Simulation summary

formula & case & theory & remark & Hill bulk modulus [GPa] & Hill shear modulus [GPa] \\
\hline
polar orthorhombic (Pca21) HfO2 with Si on 3.12% of the cation sites and Ce on 3.12% of the cation sites & stress-free, one quasi-random Hf30SiCeO64 cell & GGA-PBEsol & not checked against measurements; uncertain, as one strain is very soft & 206 & 102 \\